{"compound": "the transition state of the gas-phase ligand exchange SiH2Br2 + SiH4 → SiH3Br + SiH3Br", "system": "singlet path", "method": "ωB97X-D3(BJ)", "r(Si–Br) for the bond being formed [Å]": 2.66, "MBO of the forming Si–Br bond": 0.49}
{"compound": "gas-phase protolysis SiH(N(CH3)2)3 + HBr → SiHBr(N(CH3)2)2 + HN(CH3)2", "method": "ωB97X-D3(BJ)", "Si-Br distance (new bond, first product) [Å]": 2.24, "Mayer bond order (MBO) of the newly formed Si–Br bond in the first product": 1.07, "Hirshfeld charge q(Si) in the first product [e]": 0.38, "interatomic distance R(H-N) of the newly created bond in the second product [Å]": 1.01, "Mayer bond order of the new H-N bond in the second product": 0.98}
{"compound": "the second transition state in the aqueous cleavage of the Si-Br bond of Si(SiH3)3-Br (a cluster model of silicon after a halogen's etch) by acid hydrolysis with H3O⁺", "system": "4 further explicit waters, etchant at 1 mol/L, associative path; at this point: Si-Br breaks and H transfer", "method": "B3LYP-D4/C-PCM", "length of the Si–Br bond to the leaving group [Å]": 3.025, "magnitude of the imaginary frequency ν‡ [cm^-1]": 442}